Formula, Symmetry, Functional, Shear modulus [GPa], Young's modulus [GPa], Transverse contraction ratio, Calculated density [g cm⁻³], Bulk modulus −V(∂P/∂V) [GPa], A^U
Zn2CuCa2P3, No. 194, r2SCAN meta-GGA, 52.8, 129, 0.22, 4.07, 75.7, 0.28
Al8NiZr2, No. 123, r2SCAN meta-GGA, 74.7, 184, 0.23, 4.20, 115, 0.05